clean Mo(110) vs. amorphous SiO$_{2}$ with 4.1 OH/nm², initial uptake of bis(cyclopentadienyl)dimethylhafnium with no inhibitor, under 10 Pa of precursor by transition-state theory on rev-vdW-DF2//r2SCAN+rVV10 (no better than guessing on published processes) (remark: this method missed its lab check on sticking probabilities; first steps on ideal surfaces, not a film's selectivity; one patch of a glass that a learned potential made; the slab has a lower form; this approach missed its lab check on selectivity; uptake on Mo(110) may be too high) → log10 of the uptake rate on Mo(110) over that on SiO2 (150 °C) 0.0, log10 of the uptake rate on Mo(110) over that on SiO2 (250 °C) 0.1, log10 of the uptake rate on Mo(110) over that on SiO2 (350 °C) 0.4